## beta-Ga₂O₃ (100), 18.2 Å thick
RPBE results
ionization energy: 6.92 eV

## TiS3 in P21/m, sheet, 3 layers
DFT-LDA results
ionization energy: 5.53 eV

## Be1 S2 Se1 Zn2 (010) in Imm2, 22.2 Å thick
GGA-PBE results
ionization energy: 5.84 eV

## Sn2SSe3 in Pc, sheet, 1 layer
r2SCAN+D3(BJ) results
remark: doubtful
ionization energy: 6.40 eV